Calculated properties

LC-ωPBE-D3(BJ)/SMD//B3LYP-D4 predicts that the aqueous cleavage of the Si-O bond of Si(OCH2CH3)3-OCH2CH3 by acid hydrolysis with H3O⁺ (3 further explicit waters, etchant at 1 mol/L, associative path) (remark: this method missed its lab check; the change with temperature is unreliable; probably too high, as the hydronium must stay beside the bond) has a log10(k_Eyring/s⁻¹) per bond at 80 °C with 1 mol/L etchant of -1.6 and a log10(k_Eyring/s⁻¹) per bond at 160 °C with 1 mol/L etchant of -0.7. PBE0-D3(BJ)/SMD//B3LYP-D4 predicts that aqueous Si-O scission with H3PO4 as the etching species (Si(OSiH3)2(OH)-OH cluster for SiO2) (3 added explicit waters, c(etchant) = 1 mol/L, along the associative path) (remark: this method missed its lab check; the change with temperature is unreliable) has a log10(k_Eyring/s⁻¹) per bond at 80 °C with 1 mol/L etchant of 2.0 and a log10(k_Eyring/s⁻¹) per bond at 160 °C with 1 mol/L etchant of 2.0. PBE0-D3(BJ)/SMD//B3LYP-D4 predicts that the nucleophilic cleavage by F⁻ of the Si–N bond in the Si(OH)3-NH2 cluster model of Si3N4 in aqueous media (no further explicit waters, etchant at 1 mol/L, associative path) (remark: this method missed its lab check; the change with temperature is unreliable; with so few waters the separated reactants lie too high, so the etchant seems too reactive; ωB97M-V's Si-N barriers are far below those from measured etch rates) has a log10(k_Eyring/s⁻¹) per bond at 80 °C with 1 mol/L etchant of 3.7. ωB97M-V/C-PCM//B3LYP-D4 gives the aqueous cleavage of the Si-N bond of SiF3-NHSiH3 (a cluster model of silicon nitride) by water (helped by H2PO4⁻) (3 further explicit waters, etchant at 1 mol/L, associative path) (remark: this method missed its lab check; the change with temperature is unreliable; ωB97M-V's Si-N barriers are far below those from measured etch rates) a log10(k_Eyring/s⁻¹) per bond at 80 °C with 1 mol/L etchant of 6.0 and a log10(k_Eyring/s⁻¹) per bond at 160 °C with 1 mol/L etchant of 6.7. PBE0-D3(BJ)/SMD//B3LYP-D4 predicts that aqueous In-As scission with HCl as the etching species (In(OH)2(H2O)-AsH2 cluster for InAs) (with 3 extra waters treated explicitly, 1 mol L⁻¹ preassembled etchant, metal first coordinates the incoming group) (remark: this method missed its lab check; the change with temperature is unreliable; the metal has fewer neighbors than in many solids, so may react far more easily than its film; the metal may hold too few waters; ωB97M-V's barriers on metals are below measured ones) has a log10 of the reaction rate per bond in 1/s from the Eyring equation at 80 °C with the preassociated etchant complex at 1 M of -1.1. r2SCAN-D4/SMD//B3LYP-D4 gives the aqueous cleavage of the Sn-O bond of Sn(OH)3-OSi(OH)3 (a cluster model of a silicate of Sn) by HF with H3O⁺ (3 further explicit waters, etchant at 1 mol/L, its parts already together, a path on which the metal first binds the new group) (remark: this method missed its lab check; the change with temperature is unreliable; the metal has fewer neighbors than in many solids, so may react far more easily than its film; the metal may hold too few waters; ωB97M-V's barriers on metals are below measured ones; forms with a further bridge, which can be much lower, were left out) a log10 of the reaction rate per bond in 1/s from the Eyring equation at 80 °C with the preassociated etchant complex at 1 M of 2.8. ωB97M-V/C-PCM//B3LYP-D4 predicts that aqueous Si-O scission with NH3 as the etching species (Si(OH)3-OSi(OH)3 cluster for SiO2) (3 added explicit waters, c(etchant) = 1 mol/L, along the associative path) (remark: this method missed its lab check; the change with temperature is unreliable) has a log10(k_Eyring/s⁻¹) per bond at 80 °C with 1 mol/L etchant of -3.9. LC-ωPBE-D3(BJ)/SMD//B3LYP-D4 predicts that the aqueous cleavage of the Ti-O bond of Ti(OH)3-OTi(OH)3 (a cluster model of TiO2) by Cl⁻ (3 further explicit waters, etchant at 1 mol/L, a path on which the metal first binds the new group) (remark: this method missed its lab check; the change with temperature is unreliable; the metal has fewer neighbors than in many solids, so may react far more easily than its film; the metal may hold too few waters; ωB97M-V's barriers on metals are below measured ones; forms with a further bridge, which can be much lower, were left out) has a log10(k_Eyring/s⁻¹) per bond at 80 °C with 1 mol/L etchant of 2.8. ωB97M-V/C-PCM//B3LYP-D4 predicts that the rupture of the Ge–H bond in GeH(GeH3)(OH)-H (a cluster representing germanium) on reaction with OH⁻ in aqueous medium (3 added explicit waters, c(etchant) = 1 mol/L, along the associative path) (remark: this method missed its lab check; the change with temperature is unreliable; ωB97M-V's barriers for Ge and SiGe are far above those from measured etch rates) has a log10(k_Eyring/s⁻¹) per bond at 80 °C with 1 mol/L etchant of -3.6. DLPNO-CCSD(T)/CBS//B3LYP-D4 plus ωB97M-V/SMD solvation gives the aqueous cleavage of the Si-Br bond of SiH3-Br by HF2⁻ (3 further explicit waters, etchant at 1 mol/L, associative path) (remark: this method missed its lab check; the change with temperature is unreliable; rough, as its top isn't a saddle) a log10(k_Eyring/s⁻¹) per bond at 80 °C with 1 mol/L etchant of 7.3. r2SCAN-D4/SMD//B3LYP-D4 predicts that aqueous Si-N scission with HF as the etching species (Si(NH2)3-N(CH3)SiH3 cluster for SiCN) (3 added explicit waters, c(etchant) = 1 mol/L, along the associative path) (remark: this method missed its lab check; the change with temperature is unreliable; probably overstates the barrier, as another protonated group would leave first; ωB97M-V's Si-N barriers are far below those from measured etch rates) has a log10(k_Eyring/s⁻¹) per bond at 80 °C with 1 mol/L etchant of 6.9. LC-ωPBE-D3(BJ)/SMD//B3LYP-D4 gives Si–Ge bond cleavage in Si(GeH3)(OH)2-GeH3 (SiGe cluster model) by HO2⁻ in aqueous solution with the anion's O–O bond left intact (3 added explicit waters, c(etchant) = 1 mol/L, along the associative path) (remark: this method missed its lab check; the change with temperature is unreliable; ωB97M-V's barriers for Ge and SiGe are far above those from measured etch rates) a log10(k_Eyring/s⁻¹) per bond at 80 °C with 1 mol/L etchant of 6.2. LC-ωPBE-D3(BJ)/SMD//B3LYP-D4 predicts that the aqueous cleavage of the P-O bond of [PH(O)(OH)-OPH(O)2]⁻ by water (3 further explicit waters, in pure water, direct path with no adduct) (remark: this method missed its lab check; the change with temperature is unreliable) has a log10 of the Eyring rate constant per bond (s⁻¹) in pure water at 80 °C of -2.4 and a log10 of the Eyring rate constant per bond (s⁻¹) in pure water at 160 °C of -1.0. ωB97M-V/C-PCM//B3LYP-D4 gives the aqueous oxidation of the Ge-H bond of GeH(GeH3)2-H (a cluster model of germanium) by H2O2 with F⁻ (one-step oxidation by 1 molar preassociated etchant with 3 added explicit waters) (remark: this method missed its lab check; the change with temperature is unreliable; B3LYP-D4 and ωB97M-V disagree, so the saddle may be misplaced; probably too high, as this functional overestimates saddles with a long O-O bond; ωB97M-V's barriers for Ge and SiGe are far above those from measured etch rates) a log10 of the reaction rate per bond in 1/s from the Eyring equation at 80 °C with the preassociated etchant complex at 1 M of -13.6. PBE0-D3(BJ)/SMD//B3LYP-D4 gives the aqueous oxidation of the Si-Si bond of SiH2(OH)-SiH2BH3⁻ (a cluster model of boron-doped silicon) by HO2⁻ (microsolvated by 3 additional H2O, c(etchant) = 1 mol/L, oxidation in multiple steps) (remark: this method missed its lab check; the change with temperature is unreliable; continuum solvation is poor at so high a charge) a log10(k_Eyring/s⁻¹) per bond at 80 °C with 1 mol/L etchant of 4.8. LC-ωPBE-D3(BJ)/SMD//B3LYP-D4 predicts that Ga–N bond cleavage in Ga(OH)2(H2O)-NHGa(OH)2(H2O) (a cluster model of GaN) by OH⁻ in aqueous solution (1 M etchant, +3 explicit H2O, hydrolytic cleavage) (remark: this method missed its lab check; the change with temperature is unreliable; the metal has fewer neighbors than in many solids, so may react far more easily than its film; the metal may hold too few waters; ωB97M-V's barriers on metals are below measured ones; forms with a further bridge, which can be much lower, were left out) has a log10(k_Eyring/s⁻¹) per bond at 80 °C with 1 mol/L etchant of 2.9.